DFT results

compound  system  method  remark  transition-state energy relative to the gas-phase reactant [eV]
the reaction CH3CH2OH* → CH3CH2O* + H* on Mo(110) precovered with 1.7 PhEt per nm²  1.75 nm² cell, PhEt: ethylbenzene  RPBE//rev-vdW-DF2  the search may have missed a lower arrangement of the layer; any barrier to entering the layer is left out  0.49
the reaction SiH3OC(CH3)(CHC(CH3)(O))* → acac* + SiH3* on Ir(100)  acac: acetylacetonate  r2SCAN+rVV10//rev-vdW-DF2  the same calculation in rev-vdW-DF2 missed its lab check; the path may rise further; it probably has a faster way to split; only an estimate, as no saddle converged; a reactant or product has no intact minimum; further bonds break past the saddle  -2.51
the reaction Si3H8* → SiH3SiH2SiH2* + H* on Ni/Si-terminated NiSi(111) precovered with 2.6 PF3 per nm²  1.16 nm² cell  optB88-vdW//rev-vdW-DF2  the same calculation in rev-vdW-DF2 missed its lab check on clean surfaces' barriers; any barrier to entering the layer is left out  -0.28
reaction Ti(N(CH3)2)3(Cp)* → Ti(CH3NCH2)(N(CH3)2)2(Cp)* + H* on Si-terminated C54-TiSi2(111) precovered with 2.8 (Cp) per nm²  simulation cell of 1.82 nm² in the surface plane  RPBE//rev-vdW-DF2  -  2.21
reaction CH$_3$OH* → CH$_3$O* + H* on Ru(10-15) precovered with 1.2 DMPD per nm²  1.69 nm² cell, dmpd: 2,4-dimethylpentadienyl  rev-vdW-DF2  this method missed its lab check on clean surfaces' barriers; any barrier to entering the layer is left out  -0.52
elementary step (CH3)2NNH2* → N(CH3)2* + NH2* on Rh(111) at an F precoverage of 9.9 nm⁻²  1.01 nm² cell  rev-vdW-DF2  this method missed its lab check on clean surfaces' barriers; the barrier may be too high, as the path starts above the reactants' lowest state; any barrier to entering the layer is left out  -1.78
reaction NiCp(NO)* → Ni(NO)* + (Cp)* on Si-terminated NiSi2(111) precovered with 5.2 I per nm²  simulation cell of 1.15 nm² in the surface plane  optB88-vdW//rev-vdW-DF2  the same calculation in rev-vdW-DF2 missed its lab check on clean surfaces' barriers  -0.05
reaction H2* → 2 H* on Al-terminated γ-TiAl(110) precovered with 7.3 I per nm²  simulation cell of 1.37 nm² in the surface plane  rev-vdW-DF2  this method missed its lab check on clean surfaces' barriers; the surface itself rearranges; counts from the reactant's rearranged layer; the search may have missed a lower arrangement of the layer; may include a further rebuilding of the surface; the saddle is mainly another motion than the bond's breaking  0.77
elementary step Si$_2$H$_6$* → SiH$_3$SiH$_2$* + H* on the Si termination of tetragonal MoSi$_2$(112) at 4.8 nm⁻² Cl precoverage  simulation cell of 1.24 nm² in the surface plane  RPBE//rev-vdW-DF2  the surface itself rearranges; the layer rearranges into a higher form than its reference, and a lower one may exist; any barrier to entering the layer is left out; only an estimate, as no saddle converged  1.46
reaction Ni(CH2CHCH2)(Cp)* → Ni(Cp)* + CH2CHCH2* on Ni-terminated δ-Ni2Si(100) (axes b < a < c) precovered with 2.9 N(CH3)2 per nm²  simulation cell of 1.05 nm² in the surface plane  rev-vdW-DF2  this method missed its lab check on clean surfaces' barriers; the surface itself rearranges; the layer rearranges into a higher form than its reference, and a lower one may exist  -0.58
reaction Ru(tmm)(CO)3* → Ru(CH2C(CH)CH2)(CO)3* + H* on Al-terminated RuAl(100) precovered with 22.3 Ru per nm²  1.61 nm² cell, tmm: trimethylenemethane  optB88-vdW//rev-vdW-DF2  the same calculation in rev-vdW-DF2 missed its lab check on clean surfaces' barriers; the program warned about an electronic state; the search may have missed a lower arrangement of the layer  -4.69
reaction Ni(CH2CHCH2)(Cp)* → Ni(CH2CHCH)(Cp)* + H* on Al/Ni-terminated NiAl(110) precovered with 22.4 Ni per nm²  simulation cell of 0.94 nm² in the surface plane  RPBE//rev-vdW-DF2  the surface itself rearranges; the layer rearranges into a higher form than its reference, and a lower one may exist; only an estimate, as no saddle converged  -0.88
adsorbed Co(CO)$_3$(NO) splitting into adsorbed Co(CO)$_3$ and adsorbed NO on the Si-terminated (111) facet of CoSi$_2$, precovered with 5.4 CH$_3$ nm⁻²  simulation cell of 1.12 nm² in the surface plane  rev-vdW-DF2  this method missed its lab check on clean surfaces' barriers; the surface itself rearranges; any barrier to entering the layer is left out  -0.62
SiCl$_4$* scission to SiCl$_3$* + Cl* on Si-terminated NbSi$_2$ (10-12) precovered by 9.1 Cl nm⁻²  simulation cell of 1.53 nm² in the surface plane  r2SCAN+rVV10//rev-vdW-DF2  the same calculation in rev-vdW-DF2 missed its lab check on clean surfaces' barriers; the layer has a lower arrangement that the search missed; the barrier may be too high, as the path starts above the reactants' lowest state; the surface itself rearranges; counts from the reactant's rearranged layer; the top may be too high, as its layer is in a higher form than the reactant's; the search may have missed a lower arrangement of the layer; may include a further rebuilding of the surface; the barrier may be too low, as DFT didn't follow the whole path  1.96
reaction Co(iPr-amd)2* → Co(CH3CH(CH2)NC(CH3)NCH(CH3)CH3)(iPr-amd)* + H* on Co/Si-terminated CoSi(100) precovered with 2.6 CH3 per nm²  1.56 nm² cell, iPr-amd: N,N'-diisopropylacetamidinate  rev-vdW-DF2  this method missed its lab check on clean surfaces' barriers  -2.27